{"compound": "a-La0.53Ti0.47O1.73", "method": "r2SCAN meta-GGA", "remark": "a learned potential made the glass", "ε(0)": 23.6}
{"compound": "a-Zn0.69W0.19Ge0.12O1.5", "method": "r2SCAN meta-GGA", "remark": "a learned potential made the glass", "ε(0)": 12.0}
{"compound": "a-B0.39La0.3Si0.26P0.05O1.68", "method": "r2SCAN meta-GGA", "remark": "a learned potential made the glass", "ε(0)": 10.1}
{"compound": "amorphous Al40Si40Y20 oxynitride with 30% N", "method": "r2SCAN meta-GGA", "remark": "a learned potential made the glass", "ε(0)": 9.34}
{"compound": "a-Si0.5Ti0.25Zr0.25O2", "method": "r2SCAN meta-GGA", "remark": "a learned potential made the glass", "ε(0)": 9.92}
{"compound": "a-Zn0.74Si0.14W0.12O1.38", "method": "r2SCAN meta-GGA", "remark": "a learned potential made the glass", "ε(0)": 13.0}
{"compound": "a-Si0.58Al0.21Li0.21O1.58", "method": "r2SCAN meta-GGA", "remark": "a learned potential made the glass", "ε(0)": 5.22}
{"compound": "a-Hf0.54Al0.36Y0.1O1.77", "method": "r2SCAN meta-GGA", "remark": "a learned potential made the glass", "ε(0)": 16.1}
{"compound": "a-Ta0.56Hf0.27La0.12Ge0.05O2.22", "method": "r2SCAN meta-GGA", "remark": "a learned potential made the glass", "ε(0)": 17.7}
{"compound": "Zr₁₇.₁Ti₁₂La₅.₁O₆₅.₈ glass", "method": "r2SCAN meta-GGA", "remark": "a learned potential made the glass", "ε(0)": 25.8}
{"compound": "a-N-Si-B (30 at.% Si and 15 at.% B, balance N, mass density 2.854 g cm⁻³)", "method": "r2SCAN meta-GGA", "remark": "a learned potential made the glass", "ε(0)": 8.29}
{"compound": "amorphous silicon boron oxynitride (B/(Si+B) = 0.13, N/(N+O) = 0.57)", "method": "r2SCAN meta-GGA", "remark": "a learned potential made the glass", "ε(0)": 6.35}
{"compound": "a-Zn0.56Ge0.28W0.16O1.6", "method": "r2SCAN meta-GGA", "remark": "a learned potential made the glass", "ε(0)": 11.7}
{"compound": "amorphous Zr57Ti43 oxide", "method": "r2SCAN meta-GGA", "remark": "a learned potential made the glass", "ε(0)": 31.7}
{"compound": "amorphous hafnium oxide", "method": "r2SCAN meta-GGA", "remark": "a learned potential made the glass", "ε(0)": 20.1}
{"compound": "amorphous La92Ba8 oxide", "method": "r2SCAN meta-GGA", "remark": "a learned potential made the glass", "ε(0)": 24.4}
{"compound": "a-Al0.65Ta0.29Hf0.06O1.82", "method": "r2SCAN meta-GGA", "remark": "a learned potential made the glass", "ε(0)": 12.0}
{"compound": "a-C-B-Si (35 at.% B and 8 at.% Si, balance C, mass density 2.946 g cm⁻³)", "method": "r2SCAN meta-GGA", "remark": "a learned potential made the glass", "ε(0)": 16.1}
{"compound": "a-Ge0.08Si0.14Te0.42Se0.36", "method": "r2SCAN meta-GGA", "remark": "a learned potential made the glass", "ε(0)": 11.1}
{"compound": "a-Zn0.51Si0.23W0.2Ga0.06O1.66", "method": "r2SCAN meta-GGA", "remark": "a learned potential made the glass", "ε(0)": 8.69}
{"compound": "amorphous Ge20Te45S35", "method": "r2SCAN meta-GGA", "remark": "a learned potential made the glass", "ε(0)": 16.2}
{"compound": "amorphous Pb50Bi15Te35 oxide", "method": "r2SCAN meta-GGA", "remark": "a learned potential made the glass", "ε(0)": 21.2}
{"compound": "amorphous silicon-nitrogen-hydrogen (36 at.% Si, 37 at.% N and 27 at.% H, mass density 2.754 g cm⁻³)", "method": "r2SCAN meta-GGA", "remark": "a learned potential made the glass", "ε(0)": 9.04}
{"compound": "amorphous hafnium lutetium oxynitride (Lu/(Hf+Lu) = 0.42, N/(N+O) = 0.5)", "method": "r2SCAN meta-GGA", "remark": "a learned potential made the glass", "ε(0)": 21.2}